DFT results

According to r2SCAN+rVV10, TlGeI2Br [I4cm] has a thallium electric field gradient (V_zz) of -11.1 ×10²¹ V/m², a η of the EFG at Tl of 0.03, a germanium electric field gradient (V_zz) of -3.25 ×10²¹ V/m², a η of the EFG at Ge of 0.00, an absolute value of eQV_zz/h at the germanium nucleus of 15.4 MHz and a highest Ge NQR frequency of 2.57 MHz.
At the r2SCAN+U level, CaCoAsO4F [C2/c] shows a fluorine electric field gradient (V_zz) of 6.26 ×10²¹ V/m² and a η of the EFG at F of 0.76.
According to r²SCAN, Am4Al6PoO12 [I-43m] has an aluminum electric field gradient (V_zz) of 1.00 ×10²¹ V/m², a η of the EFG at Al of 0.00, an absolute value of eQV_zz/h at the aluminum nucleus of 3.54 MHz, a highest Al NQR frequency of 1.06 MHz, a polonium electric field gradient (V_zz) of 0.00 ×10²¹ V/m² and an oxygen electric field gradient (V_zz) of 2.37 ×10²¹ V/m².
According to r²SCAN, Au2ScLa [P4/mmm] has a lanthanum electric field gradient (V_zz) of -16.7 ×10²¹ V/m², a η of the EFG at La of 0.00, an absolute value of eQV_zz/h at the lanthanum nucleus of 83.0 MHz, a highest La NQR frequency of 17.8 MHz, a scandium electric field gradient (V_zz) of 2.00 ×10²¹ V/m² and a η of the EFG at Sc of 0.00.
According to r2SCAN+rVV10, C8H11ClOPtS [P-1] has an oxygen electric field gradient (V_zz) of 14.9 ×10²¹ V/m², a η of the EFG at O of 0.08, an absolute value of eQV_zz/h at the oxygen nucleus of 9.21 MHz, a highest O NQR frequency of 2.76 MHz, a sulfur electric field gradient (V_zz) of -7.70 ×10²¹ V/m² and a η of the EFG at S of 0.56.
According to r2SCAN+rVV10, GaLiRbI3 [P21/m] has a rubidium electric field gradient (V_zz) of 0.99 ×10²¹ V/m², a η of the EFG at Rb of 0.63, an absolute value of eQV_zz/h at the rubidium nucleus of 3.20 MHz, a highest Rb NQR frequency of 1.70 MHz, a lithium electric field gradient (V_zz) of -0.039 ×10²¹ V/m² and a η of the EFG at Li of 0.68.
According to r²SCAN, Sn2Pt4YLa [P-6m2] has a lanthanum electric field gradient (V_zz) of -7.17 ×10²¹ V/m², a η of the EFG at La of 0.00, an absolute value of eQV_zz/h at the lanthanum nucleus of 35.7 MHz, a highest La NQR frequency of 7.66 MHz, an yttrium electric field gradient (V_zz) of -3.81 ×10²¹ V/m² and a η of the EFG at Y of 0.00.
At the r2SCAN+rVV10 level, Cs2K3TlI6 [C2/m] shows a cesium electric field gradient (V_zz) of -2.12 ×10²¹ V/m², a η of the EFG at Cs of 0.63, an absolute value of eQV_zz/h at the cesium nucleus of 0.176 MHz, a highest Cs NQR frequency of 0.036 MHz, a thallium electric field gradient (V_zz) of -1.80 ×10²¹ V/m² and a η of the EFG at Tl of 0.91.
According to r²SCAN, Zn3Ni2Y4 [P2/m] has a nickel electric field gradient (V_zz) of 5.62 ×10²¹ V/m², a η of the EFG at Ni of 0.54, an absolute value of eQV_zz/h at the nickel nucleus of 22.0 MHz and a highest Ni NQR frequency of 11.5 MHz.
At the r²SCAN level, SnPd2Y2 [Immm] shows an yttrium electric field gradient (V_zz) of 3.54 ×10²¹ V/m², a η of the EFG at Y of 0.02, a palladium electric field gradient (V_zz) of 17.5 ×10²¹ V/m², a η of the EFG at Pd of 0.10, an absolute value of eQV_zz/h at the palladium nucleus of 279 MHz and a highest Pd NQR frequency of 83.5 MHz.
At the r2SCAN+rVV10 level, BiK3Te3 [P213] shows a bismuth electric field gradient (V_zz) of -20.2 ×10²¹ V/m², a η of the EFG at Bi of 0.00, an absolute value of eQV_zz/h at the bismuth nucleus of 206 MHz, a highest Bi NQR frequency of 34.3 MHz, a tellurium electric field gradient (V_zz) of 52.5 ×10²¹ V/m² and a η of the EFG at Te of 0.16.
At the r²SCAN level, RuNi2La8 [C2/m] shows a nickel electric field gradient (V_zz) of 6.95 ×10²¹ V/m², a η of the EFG at Ni of 0.73, an absolute value of eQV_zz/h at the nickel nucleus of 27.2 MHz, a highest Ni NQR frequency of 14.8 MHz, a ruthenium electric field gradient (V_zz) of -2.17 ×10²¹ V/m² and a η of the EFG at Ru of 0.50.
At the r²SCAN level, Sn2AlPd9 [P4/mmm] shows an aluminum electric field gradient (V_zz) of -0.07 ×10²¹ V/m², a η of the EFG at Al of 0.00, an absolute value of eQV_zz/h at the aluminum nucleus of 0.245 MHz, a highest Al NQR frequency of 0.073 MHz, a tin electric field gradient (V_zz) of 0.78 ×10²¹ V/m² and a η of the EFG at Sn of 0.00.
According to r2SCAN+rVV10, Tl2ThBr4Cl2 [C2/m] has a bromine electric field gradient (V_zz) of -3.74 ×10²¹ V/m², a η of the EFG at Br of 0.63, an absolute value of eQV_zz/h at the bromine nucleus of 27.9 MHz, a highest Br NQR frequency of 14.9 MHz, a chlorine electric field gradient (V_zz) of 0.71 ×10²¹ V/m² and a η of the EFG at Cl of 0.88.
At the r²SCAN level, Ni4Fe5 [I4/mmm] shows a nickel electric field gradient (V_zz) of -1.33 ×10²¹ V/m², a η of the EFG at Ni of 0.47, an absolute value of eQV_zz/h at the nickel nucleus of 5.22 MHz and a highest Ni NQR frequency of 2.70 MHz.
According to r2SCAN+rVV10, Ca2Ba2SbAsO [I4mm] has a calcium electric field gradient (V_zz) of -4.21 ×10²¹ V/m², a η of the EFG at Ca of 0.04, an absolute value of eQV_zz/h at the calcium nucleus of 4.15 MHz, a highest Ca NQR frequency of 0.890 MHz, an antimony electric field gradient (V_zz) of 2.56 ×10²¹ V/m² and a η of the EFG at Sb of 0.00.
At the r2SCAN+rVV10 level, KSbSeS [C2] shows a selenium electric field gradient (V_zz) of 28.5 ×10²¹ V/m², a η of the EFG at Se of 0.83, a sulfur electric field gradient (V_zz) of 12.0 ×10²¹ V/m², a η of the EFG at S of 0.88, an absolute value of eQV_zz/h at the sulfur nucleus of 20.2 MHz and a highest S NQR frequency of 11.3 MHz.
At the r²SCAN level, AlGa6Zn2 [R3] shows an aluminum electric field gradient (V_zz) of -1.24 ×10²¹ V/m², a η of the EFG at Al of 0.00, an absolute value of eQV_zz/h at the aluminum nucleus of 4.38 MHz and a highest Al NQR frequency of 1.31 MHz.
At the r²SCAN level, Sc4MnZn3 [P4/mmm] shows a manganese electric field gradient (V_zz) of 1.47 ×10²¹ V/m², a η of the EFG at Mn of 0.00, an absolute value of eQV_zz/h at the manganese nucleus of 11.7 MHz and a highest Mn NQR frequency of 3.51 MHz.
At the r2SCAN+U level, SnCu2NaF8 [Cmmm] shows a sodium electric field gradient (V_zz) of -1.83 ×10²¹ V/m², a η of the EFG at Na of 0.32, an absolute value of eQV_zz/h at the sodium nucleus of 4.61 MHz, a highest Na NQR frequency of 2.34 MHz, a copper electric field gradient (V_zz) of -11.8 ×10²¹ V/m² and a η of the EFG at Cu of 0.32.
At the r2SCAN+rVV10 level, PuAuRbS3 [Cmcm] shows a rubidium electric field gradient (V_zz) of 2.74 ×10²¹ V/m², a η of the EFG at Rb of 0.79, an absolute value of eQV_zz/h at the rubidium nucleus of 8.84 MHz and a highest Rb NQR frequency of 4.86 MHz.
At the r2SCAN+rVV10 level, AgInTeSe [I212121] shows a tellurium electric field gradient (V_zz) of -24.7 ×10²¹ V/m², a η of the EFG at Te of 0.82, a selenium electric field gradient (V_zz) of -17.3 ×10²¹ V/m² and a η of the EFG at Se of 0.56.
According to r²SCAN, Sc3SiC [Cmcm] has a silicon electric field gradient (V_zz) of 4.33 ×10²¹ V/m², a η of the EFG at Si of 0.22, a carbon electric field gradient (V_zz) of 0.25 ×10²¹ V/m² and a η of the EFG at C of 0.08.
According to r²SCAN, InPdDy [P-62m] has an indium electric field gradient (V_zz) of -5.98 ×10²¹ V/m², a η of the EFG at In of 0.45, an absolute value of eQV_zz/h at the indium nucleus of 112 MHz and a highest In NQR frequency of 18.3 MHz.
According to r²SCAN, Mn4Zr4Si7 [I4/mmm] has a manganese electric field gradient (V_zz) of -2.67 ×10²¹ V/m², a η of the EFG at Mn of 0.54, an absolute value of eQV_zz/h at the manganese nucleus of 21.3 MHz and a highest Mn NQR frequency of 6.08 MHz.
At the r2SCAN+rVV10 level, anti-PbCl2-type Rb2S shows a sulfur electric field gradient (V_zz) of 0.78 ×10²¹ V/m², a η of the EFG at S of 0.78, an absolute value of eQV_zz/h at the sulfur nucleus of 1.31 MHz and a highest S NQR frequency of 0.720 MHz.
At the r²SCAN level, MgSrGe3 [Cmcm] shows a strontium electric field gradient (V_zz) of -3.34 ×10²¹ V/m², a η of the EFG at Sr of 0.06, an absolute value of eQV_zz/h at the strontium nucleus of 24.7 MHz, a highest Sr NQR frequency of 4.11 MHz, a magnesium electric field gradient (V_zz) of -0.51 ×10²¹ V/m² and a η of the EFG at Mg of 0.86.
According to r2SCAN+U+rVV10, CoBr3 [C2/m] has a cobalt electric field gradient (V_zz) of 9.21 ×10²¹ V/m², a η of the EFG at Co of 0.18, an absolute value of eQV_zz/h at the cobalt nucleus of 93.6 MHz and a highest Co NQR frequency of 20.0 MHz.
At the r²SCAN level, HfLiF5 [C2/c] shows a lithium electric field gradient (V_zz) of -0.09 ×10²¹ V/m², a η of the EFG at Li of 0.39, an absolute value of eQV_zz/h at the lithium nucleus of 0.087 MHz, a highest Li NQR frequency of 0.045 MHz, a hafnium electric field gradient (V_zz) of 34.6 ×10²¹ V/m² and a η of the EFG at Hf of 0.12.
At the r²SCAN level, PtU2C2 [I4/mmm] shows a carbon electric field gradient (V_zz) of 0.56 ×10²¹ V/m² and a η of the EFG at C of 0.00.
At the r2SCAN+U level, FeIrO5 [P-1] shows an iron electric field gradient (V_zz) of 4.84 ×10²¹ V/m² and a η of the EFG at Fe of 0.40.
At the r²SCAN level, Cu2AlSe2S [Cc] shows an aluminum electric field gradient (V_zz) of -1.05 ×10²¹ V/m², a η of the EFG at Al of 0.70, an absolute value of eQV_zz/h at the aluminum nucleus of 3.71 MHz, a highest Al NQR frequency of 1.03 MHz, a sulfur electric field gradient (V_zz) of 1.82 ×10²¹ V/m² and a η of the EFG at S of 0.40.